First-principles data

According to r2SCAN+rVV10, KPtBi [Cmcm] has a density of 8.17 g/cm³, an energy above competing phases of 47 meV/atom, a cohesive energy of 3.54 eV/atom and a states at Fermi level of 0.30 per eV per atom. At the r²SCAN level, the (010) surface plane of AlMoB MAB phase shows a work function of 3.2 eV.